At the harmonic transition-state theory on r2SCAN+rVV10//rev-vdW-DF2 level, MoO2I2(ads) → MoO2I(ads) + I(ads) on Mo(110) at a C precoverage of 8.9 nm⁻² (supercell area of 1.12 nm²) (remark: the same calculation in rev-vdW-DF2 missed its lab check on clean surfaces' barriers; the layer has a lower arrangement that the search missed; the surface itself rearranges; the layer rearranges into a higher form than its reference, and a lower one may exist; may include a further rebuilding of the surface) shows a base-10 logarithm of the reaction probability per incident gas molecule at 300 °C, if not blocked by the layer of 0.0.

According to rev-vdW-DF2//r2SCAN+rVV10, the ligand transfer F* + Al(CH3)3 → CH3* + AlF(CH3)2, which hands CH3 to a top Ga atom (originally bonded to 3 F and 2 O) on fluorinated β-Ga2O3(010), with 11.6 F per nm² (1.37 nm² cell) (remark: r2SCAN+rVV10 missed its lab check on barriers; a ligand has nearly transferred in the adsorbed state; the saddle may be that of another motion; the surface is metastable, as it has a lower form) has an energy barrier from the adsorbed state of 0.14 eV.

At the PW6B95-D3(BJ)//ωB97X-D3(BJ) level, the product complex of the gas-phase ligand exchange PtF6 + AlCl3 → PtClF5 + AlCl2F (triplet) (remark: not checked against measurements; strong spin-orbit coupling is left out) shows an enthalpy minus the summed enthalpies of the isolated reactants, all at 298 K of -288.2 kJ/mol.

At the optB88-vdW//rev-vdW-DF2 level, Al(N(CH3)2)Cp adsorbed on Al/Ir-terminated IrAl(110) (remark: the same calculation in rev-vdW-DF2 missed its lab check) shows a formation energy taking Al(s), CH4(g), NH3(g) and H2(g) as the reference states of 4.33 eV.

According to LAK on r2SCAN geometries, a Zn atom (bonded to 4 O; to 5 O without the defect; 2.51 Å from the defect) at an O vacancy holding one H (charge +1; as H on metal; the missing O was bonded to 2 Ga and 2 Zn; nearest metals Ga at 1.8 Å, Ga at 2.3 Å, Zn at 2.3 Å, Zn at 2.5 Å and Zn at 3.2 Å) in In-Ga-Zn oxide (amorphous, 1:3:6 metal atomic ratio) (remark: such values missed their lab check; a learned potential made the glass) has a ⁶⁷Zn quadrupole coupling C_Q (eQV_zz/h) of 30.5 MHz.

At the harmonic transition-state theory on optB88-vdW//rev-vdW-DF2 level, the loss of one H atom from adsorbed CH3N(CH2)CH2O to the Cu(111) surface, leaving CH3N(CH2)CHO* and H* (remark: the same calculation in rev-vdW-DF2 missed its lab check on barriers) shows a base-10 logarithm of the forward reaction rate constant in s⁻¹ at 200 °C of 8.2, a base-10 logarithm of the forward reaction rate constant in s⁻¹ at 300 °C of 9.2, a base-10 logarithm of the forward reaction rate constant in s⁻¹ at 400 °C of 9.9 and a log10 of the reverse rate constant in s⁻¹ at 300 °C, per site at unit coverages of 6.1.

At the r2SCAN+rVV10 level, polar orthorhombic (Pca21) HfO2 with Co on 6.25% of the cation sites and compensating vacancies on 3.12% of the O sites (unstressed, a single quasi-random Hf30Co2O62 supercell, uniform P reversal in which polar and spacer layers trade places) (remark: this method missed its lab check; real films switch at far lower fields) shows an Ec (intrinsic, max. path slope, forward) of 13.6 MV/cm and an intrinsic coercive field for backward switching, from the steepest slope of the energy path of 9.5 MV/cm.

At the ωB97M(2)//PBE0-D3(BJ) level, gaseous [Mo(OMe)5]2 (remark: a ground state's spin is unsure) shows a singlet–triplet splitting, ET − ES of 0.1 kJ/mol.

According to binary-encounter-Bethe (BEB) theory on Hartree-Fock orbitals with an ωB97M-V threshold, gaseous IrI (name: iridium monoiodide) (remark: not checked against measurements; Hartree-Fock's electronic state may differ from DFT's) has a Maxwellian electron-impact ionization rate coefficient at Te = 2 eV of 7.5e-16 m³/s, a Maxwellian electron-impact ionization rate coefficient at Te = 3 eV of 4.9e-15 m³/s, a Maxwellian electron-impact ionization rate coefficient at Te = 5 eV of 2.5e-14 m³/s and a Maxwellian electron-impact ionization rate coefficient at Te = 10 eV of 1.1e-13 m³/s.

At the r2SCAN+rVV10 level, HBr on a hydroxylated hexagonal La2O3(0001) slab with 10.0 surface OH per nm² (coverage 0.83 per nm², reacted: split into Br (on La) and H (on O), 1 Br-H bond opened) (remark: not checked against measurements; one of several forms of this termination; the surface is metastable, as it has a lower form; other products may be lower) shows a reactive adsorption energy from the gas (negative if exothermic) of -2.41 eV.

According to transition-state theory on HSE06-D3(BJ)//r2SCAN+rVV10, the reaction O-[C3H9Si]* + Mo(NMe2)4 → O-Mo(NMe2)3* + [C3H9Si]NMe2 (Mo(NMe2)4 = tetrakis(dimethylamido)molybdenum) at a full inhibitor layer of (dimethylamino)trimethylsilane (bound by SiMe3(NMe2) + H* → SiC3H9* + C2H7N; 2.7 per nm²) on amorphous Al2O3 surface with an OH density of 7.2 nm⁻² (10 Pa gas pressure, 1.11 nm² cell) (remark: not checked against measurements; one patch of a glass that a learned potential made; the slab has a lower form; with estimated vibrations) has an Arrhenius Ea of the reaction from the adsorbed state at 250 °C of 2.50 eV, a log10[k(250 °C)/s⁻¹] for the adsorbed precursor state reacting of -14.7, a log10 of the reverse rate constant in s⁻¹ at 250 °C of 9.7 and a log10 of the reaction probability at 250 °C of -27.2.

At the r²SCAN level, a Zn atom (bonded to 5 O; to 4 O without the defect; 3.64 Å from the defect) at an O vacancy (charge +2; the missing O was bonded to 1 In and 3 Zn; nearest metals In at 1.6 Å, Zn at 2.5 Å, Zn at 2.5 Å, Zn at 2.7 Å and Ga at 3.0 Å) in amorphous In-Ga-Zn oxide (In:Ga:Zn = 1:1:4) (remark: not checked against measurements; a learned potential made the glass; without the cell's charged background, about 0.2 eV higher per unit of positive charge; with the core hole its sign may differ) shows a Zn 1s binding energy shift in the initial-state approximation, relative to the Zn mean in the pristine film of 0.46 eV and an initial-state Zn 1s core-level shift (CLS) from the same atom's binding energy in the pristine structure of 0.07 eV.